Simulation summary

formula, space group, system, functional, result
RuPt2AuAl2, P-4m2, -, PBEsol, electronic density of states near the Fermi level (within about 0.2 eV) 0.648 states/eV per atom; elastic modulus C11 168.2 GPa; elastic modulus C12 171.0 GPa; elastic modulus C13 159.3 GPa; elastic modulus C33 196.0 GPa; elastic modulus C44 45.66 GPa
C2RhY, "Amm2, orthorhombic", +2% uniaxial strain along [010], OFR2, electronic density of states near the Fermi level (within about 0.2 eV) 0.205 states/eV per atom; Fermi-surface average of v_F 3.532 10⁵ m/s; elastic strain energy 3.258 meV atom⁻¹; longitudinal stress in uniaxial tension (+) or compression (−) 4.121 GPa
IrMo2Si3, "P4/mmm, tetragonal", +1% biaxial strain in the (110) plane, r2SCAN, electronic density of states near the Fermi level (within about 0.2 eV) 0.599 states/eV per atom; elastic strain energy 2.758 meV atom⁻¹; mean in-plane normal stress in the tension-positive convention 3.139 GPa
Cu3Au-type Cu3Pd, -, at 4.5 GPa, LDA, electronic density of states near the Fermi level (within about 0.2 eV) 0.366 states/eV per atom; Fermi-surface average of v_F 7.138 10⁵ m/s
Al2BaGaSi, "I4mm, tetragonal", -, LDA+U, electronic density of states near the Fermi level (within about 0.2 eV) 0.436 states/eV per atom
AgHfSc4, "P4/mmm, tetragonal", -, vdW-DF2, electronic density of states near the Fermi level (within about 0.2 eV) 1.772 states/eV per atom
hafnium disilicide (HfSi2), "Cmcm, orthorhombic", on the lattice of NbSi2, AM05, electronic density of states near the Fermi level (within about 0.2 eV) 0.182 states/eV per atom
TiMoSi3C5, P3m1, +2% biaxial strain in the (0001) plane, r2SCAN, electronic density of states near the Fermi level (within about 0.2 eV) 0.303 states/eV per atom; elastic strain energy 12.46 meV atom⁻¹; mean in-plane normal stress in the tension-positive convention 8.498 GPa